Computed values

Formula	Space group	System	Theory	Remark	Result
SrMg2Sb2	P-3m1, No. 164	-	PBE	without LO-TO splitting	top optical phonon 234 cm⁻¹
Bi2Se3	-	sheet	LDA	-	mean in-plane Young's modulus of the sheet 68.35 N/m
Zr2Si3C4Ge	R3m, No. 160	-	rev-vdW-DF2	-	density 4.660 g/cm³; mean distance to the nearest neighbour 2.013 Å; lattice constant a 3.182 Å; lattice constant c 47.24 Å; mean distance from the Zr site to its first shell of neighbours 2.157 Å
wurtzite gallium monoarsenide	-	-3% (0001) biaxial strain	PBE	-	lowest optical phonon at the zone centre (negative if imaginary) 54.32 cm⁻¹
BiSbTe3	P3m1, No. 156	+1.5% strain applied along the [11-20] axis	MACE-MPA-0+D3(BJ) (machine-learned potential)	-	volume 32.8 Å³ per atom
HoOs2Sn2	I4/mmm, No. 139	-	PBE	-	density of states within about 0.2 eV of the Fermi level 4.240 states/eV per atom; spin polarisation near the Fermi level -81.29 %; largest spin moment on one atom 3.521 μB
21R-carborundum	-	+4.5% [11-20]/[1-100] shear strain	Tersoff (force field)	-	energy relative to the unstrained cell 11.81 meV/atom; shear stress 8.093 GPa
Ge2NPO	Cc, No. 9	(001) biaxial strain, ε∥ = +3.6%, ε⊥ = 0	PBEsol	-	mean electron mass 0.27 electron masses